Computed values

formula  case  method  remark  result
reaction AlH3(N(CH3)3)* → AlH2(N(CH3)3)* + H* on Mo(110) precovered with 3.6 N(CH3)2 per nm²  in-plane cell area 1.12 nm²  RPBE//rev-vdW-DF2  the layer rearranges into a higher form than its reference, and a lower one may exist; it may split as it lands  forward barrier Ea,fwd, referenced to the adsorbed reactant 0.07 eV
surface dissociation step SiH2I2* + * → SiH2I* + I* on Co/Si-terminated CoSi2(110)  -  optB88-vdW//rev-vdW-DF2  the same calculation in rev-vdW-DF2 missed its lab check; it probably has a faster way to split  forward barrier Ea,fwd, referenced to the adsorbed reactant 0.29 eV; saddle-point energy with respect to the gaseous reactant -0.73 eV